| Formula | Symmetry | System | Theory | Remark | Principal component of A(¹⁷O) with the smallest absolute value [MHz] | ¹⁷O principal hyperfine coupling constant (middle by magnitude) [MHz] | Principal component of A(¹⁷O) with the largest absolute value [MHz] | Core-polarisation term of the isotropic ¹⁷O HFCC [MHz] |
|---|---|---|---|---|---|---|---|---|
| alpha-quartz SiO2 | - | sulfur atom occupying an oxygen lattice site paired with the oxygen self-interstitial, charge +1, spin 1/2, about C1 symmetry, nucleus: O with 2 Si at 1.62 Å, 3.07 Å from the atom with the most spin | HSE06 | - | -9.31 | -9.35 | -18.4 | 2.12 |
| alpha-Al2O3 | - | rhodium atom occupying an aluminum lattice site, charge -1, spin 1/2, about C1 symmetry, nucleus: O with 3 Al at 1.78 to 1.93 Å and 1 Rh at 2.21 Å, 2.21 Å from the atom with the most spin | HSE06 | - | -63.7 | -63.8 | -112 | 12.2 |
| A-La2O3 | - | tin atom occupying a lanthanum lattice site, charge -2, spin 1/2, about C1 symmetry, nucleus: O with 5 La at 2.40 to 2.83 Å, 3.41 Å from the atom with the most spin | HSE06 | this charge is never the stable one | -6.16 | -6.22 | -12.6 | 1.71 |
| monoclinic ZrO2 | P21/c | N on O's site next to Nb on Zr's site, charge +1, spin 1/2, on the O site with 3 Zr at a mean 2.09 Å, about C1 symmetry, nucleus: O with 1 Nb at 1.91 Å and 2 Zr at 2.18 to 2.26 Å, 2.66 Å from the atom with the most spin | HSE06 | this charge is never the stable one | -3.69 | -4.49 | -37.2 | 9.39 |
| monoclinic HfO2 | - | scandium atom occupying a hafnium lattice site paired with a tungsten atom occupying a hafnium lattice site, charge +2, spin 1/2, about C1 symmetry, nucleus: O with 2 Hf at 2.14 to 2.25 Å and 1 Sc at 2.18 Å, with the most spin | HSE06 | - | 78.8 | 79.6 | -293 | 105 |
| periclase (MgO) | - | titanium atom occupying a magnesium lattice site paired with a magnesium monovacancy, charge -1, spin 1/2, about Cs symmetry, nucleus: O with 6 Mg at 2.08 to 2.14 Å, 4.69 Å from the atom with the most spin, mean of 2 alike | HSE06 | - | -0.25 | -0.26 | -0.74 | 0.04 |
| wurtzite ZnO | - | copper atom occupying a zinc lattice site paired with a nitrogen atom occupying an oxygen lattice site, charge +3, spin 1/2, about Cs symmetry, nucleus: O with 1 Cu at 1.81 Å and 3 Zn at 1.96 to 2.02 Å, 2.84 Å from the atom with the most spin, mean of 2 alike | HSE06 | may be spin-contaminated | -1.96 | -2.26 | 23.1 | -6.85 |
| β-Ga2O3 | - | calcium atom occupying a gallium lattice site paired with a silicon atom occupying a gallium lattice site, charge +1, spin 1/2, on the Ga site with 4 O at a mean 1.84 Å and the Ga site with 6 O at a mean 2.00 Å, about C1 symmetry, nucleus: O with 3 Ga at 1.86 to 1.97 Å, 2.71 Å from the atom with the most spin | HSE06 | - | -1.68 | -2.06 | -29.0 | 7.29 |
| HfZrO4 | Pc | N on O's site next to Ta on Hf's site, polar orthorhombic phase, Hf and Zr in alternate (001) planes, charge -1, spin 1/2, on the O site with 2 Hf and 2 Zr at a mean 2.19 Å, about C1 symmetry, nucleus: O with 1 Hf at 2.13 Å, 2 Zr at 2.13 to 2.19 Å and 1 Ta at 2.24 Å, 2.24 Å from the atom with the most spin | HSE06 | - | 3.23 | 5.21 | -8.45 | 1.93 |
| HfSiO4 | I41/amd | Si on Hf's site next to a vacancy of Hf, charge 0, spin 1, about C1 symmetry, nucleus: O with 1 Si at 1.62 Å and 2 Hf at 2.12 to 2.34 Å, 5.22 Å from the atom with the most spin | HSE06 | - | -0.44 | -0.48 | -8.28 | 2.02 |
| c-In2O3 | - | bismuth atom occupying an indium lattice site, charge +1, spin 1/2, on the In site with 6 O at a mean 2.19 Å, about C2 symmetry, nucleus: O with 3 In at 2.16 to 2.25 Å and 1 Bi at 2.25 Å, 2.25 Å from the atom with the most spin, mean of 2 alike | HSE06 | - | -21.2 | -21.3 | -79.3 | 16.2 |
| anatase TiO2 | #141 | aluminum atom occupying a titanium lattice site paired with interstitial hydrogen, charge +1, spin 1/2, about Cs symmetry, nucleus: O with 1 Al at 1.92 Å and 2 Ti at 1.92 to 1.97 Å, 2.63 Å from the atom with the most spin, mean of 2 alike | HSE06 | a lower, rearranged state exists | -3.82 | -3.96 | -23.0 | 5.18 |
| C-type Y2O3 | - | aluminum atom occupying an yttrium lattice site paired with a germanium atom occupying an yttrium lattice site, charge 0, spin 1/2, on the Y site with 6 O at a mean 2.28 Å and the Y site with 6 O at a mean 2.28 Å, about C1 symmetry, nucleus: O with 1 Ge at 1.82 Å and 2 Y at 2.25 to 2.32 Å, 1.82 Å from the atom with the most spin | HSE06 | this charge is never the stable one | -29.9 | -30.0 | -74.1 | 11.4 |